First-principles data

SnZr2S3Se3 in P3m1 by GLLB-SC → hole eff. mass (directional harmonic avg.) 0.414 m_e